DFT results

Pb3SrS4 (01-18) (R-3m); HSE06, as a correction to r²SCAN+rVV10; HSE06 ionization potential of the most stable surface: 4.42 eV; electron affinity χ calculated with HSE06: 2.98 eV
ScInTe3 (Cmc21), (010) surface; HSE06, as a correction to r²SCAN+rVV10; HSE06 ionization potential of the most stable surface: 5.32 eV; electron affinity χ calculated with HSE06: 4.31 eV
GaAgTeSe (011) (I212121); HSE06, as a correction to r²SCAN+rVV10; HSE06 ionization potential of the most stable surface: 5.60 eV; electron affinity χ calculated with HSE06: 4.18 eV
Be2TeSe (I-42d), (110) surface; HSE06, as a correction to r²SCAN+rVV10; HSE06 ionization potential of the most stable surface: 5.93 eV; electron affinity χ calculated with HSE06: 3.11 eV
CdZn3S4 (I-42m), (110) surface; HSE06, as a correction to r²SCAN+rVV10; HSE06 ionization potential of the most stable surface: 6.71 eV; electron affinity χ calculated with HSE06: 3.67 eV
SnCu2Se2S (100) (Cmc21); HSE06, as a correction to r²SCAN+rVV10; HSE06 ionization potential of the most stable surface: 5.26 eV; electron affinity χ calculated with HSE06: 4.57 eV
Ag2HgSnS4 (Pmn21), (010) surface; HSE06, as a correction to r²SCAN+rVV10; HSE06 ionization potential of the most stable surface: 6.01 eV; electron affinity χ calculated with HSE06: 4.89 eV
BiYSe3 (001) (Pnma); HSE06, as a correction to r²SCAN+rVV10; HSE06 ionization potential of the most stable surface: 5.95 eV; electron affinity χ calculated with HSE06: 4.31 eV
Zn2SnS4 (I-4), (001) surface; HSE06, as a correction to r²SCAN+rVV10; HSE06 ionization potential of the most stable surface: 6.52 eV; electron affinity χ calculated with HSE06: 3.91 eV
In2SbP (110) (I-42d); HSE06, as a correction to r²SCAN+rVV10; HSE06 ionization potential of the most stable surface: 5.10 eV; electron affinity χ calculated with HSE06: 4.11 eV
MgCd3S4 (Pmn21), (010) surface; HSE06, as a correction to r²SCAN+rVV10; HSE06 ionization potential of the most stable surface: 6.95 eV; electron affinity χ calculated with HSE06: 4.09 eV
Li6Nb2O7 (C2/c), (201) surface; HSE06, as a correction to r²SCAN (remark: about 0.7 eV more on a face of like energy); HSE06 ionization potential of the most stable surface: 3.05 eV; electron affinity χ calculated with HSE06: 1.83 eV
CoSi3P3 (101) (P21); HSE06, as a correction to r²SCAN+rVV10; HSE06 ionization potential of the most stable surface: 5.81 eV; electron affinity χ calculated with HSE06: 3.91 eV
In2HgCu2S5 (010) (Cm); HSE06, as a correction to r²SCAN+rVV10; HSE06 ionization potential of the most stable surface: 5.54 eV; electron affinity χ calculated with HSE06: 4.65 eV
AlInCu2Se4 (101) (I-4); HSE06, as a correction to r²SCAN+rVV10; HSE06 ionization potential of the most stable surface: 5.79 eV; electron affinity χ calculated with HSE06: 4.29 eV
orthorhombic LaYO3 (Pnma), (100) surface; HSE06, as a correction to r²SCAN+rVV10; HSE06 ionization potential of the most stable surface: 6.43 eV; electron affinity χ calculated with HSE06: 0.11 eV